crystal; system; theory; remark; result
SiH3Me adsorbed on α-cristobalite SiO2(101) with 4.9 single silanols per nm²; not dissociated, surface concentration 0.61E14 cm-2; RPBE-D3//r2SCAN+rVV10; the same calculation in r2SCAN+rVV10 missed its lab check; electronic adsorption energy ΔE_ads, exothermic negative -0.29 eV
neutral Rh atom interacting with a neutral Au atom in vacuum; collision: head-on, energy: CM frame, electronic state: lowest found; scalar-relativistic ωB97M-V; not checked against measurements; "distance of closest approach at 1000 eV 0.741 angstrom; distance of closest approach at 3000 eV 0.545 angstrom"
gaseous GaMe2(NHtBu)⁻; doublet, anion of: (tert-butylamido)dimethylgallium; ωB97X-D3(BJ); the ion is at best metastable; "net atomic charge of gallium in the Hirshfeld scheme 0.09 e; q_Hirshfeld per Me ligand -0.33 e; Hirshfeld charge on the tert-butylamido ligand -0.43 e; Hirshfeld spin density on Ga 0.66; Hirshfeld spin population of each methyl group bound to the central atom 0.09; Hirshfeld spin population on the tert-butylamido ligand 0.14"
bare W(110); "reaction HfCp2Me2 → Hf(C5H5)2Me* + Me* (HfCp2Me2 = bis(cyclopentadienyl)dimethylhafnium) at a full inhibitor layer of butylphosphonic acid (bound by BuPO3H2 → PC4H10O3* + ½ H2; 5.4 per nm²), 1.48 nm² cell, gas at 10 Pa"; transition-state theory on optB88-vdW//r2SCAN+rVV10; "not checked against measurements; a surface atom is drawn up, over an unknown barrier; from a constrained structure, not a true saddle; its electronic state is in doubt; the inhibitors move aside, over an unknown barrier; with estimated vibrations"; log k (base 10, k in s⁻¹) for the surface reaction from the adsorbed state at 250 °C -100.7